{"formula": "interstitial O near the interface of SiO2 on the polar faces of 4H-SiC", "case": "2.0 Å into the amorphous SiO2 from interface 2, the C face, (000-1), of 4H-SiC against SiO2, bonded to 1 O + 1 Si at charge 0, bonded to 2 Si at charge -2", "xc": "r2SCAN", "remark": "one site in one model; its rebonding leaves an atom further out short of a bond; its depth differs with its charge; the same calculation in HSE06 missed its lab check", "E(0/-1) − E_V in terms of the 4H-SiC valence band edge [eV]": 0.50}